Simulation summary

Within r2SCAN+rVV10, a thallium dopant on a tin site (Tl_Sn) in α-tin(II) oxide (P4/nmm, No. 129) (1-in-16 replacement) is found to have an average DOS within approximately ±0.4 eV of the Fermi level of 0.077 states/eV per atom.

LaYMg4Cd2 (P4/mmm, No. 123) was studied in vdW-DF2, where its average DOS within approximately ±0.4 eV of the Fermi level equals 0.482 states/eV per atom, its Voigt–Reuss–Hill shear modulus equals 22.37 GPa, its VRH Young's modulus equals 56.34 GPa, its stiffness matrix element C11 equals 72.55 GPa, its stiffness matrix element C12 equals 12.50 GPa and its stiffness matrix element C13 equals 29.77 GPa.

SrCd6Zn4 (P-6m2, No. 187) was studied in MS-B86bl, where its average DOS within approximately ±0.4 eV of the Fermi level equals 0.285 states/eV per atom.

A hydrogen dopant on an oxygen site (H_O) in Zr3O (R-3c, No. 167) (1-in-8 replacement) was studied in vdW-DF-cx, where its average DOS within approximately ±0.4 eV of the Fermi level equals 0.664 states/eV per atom.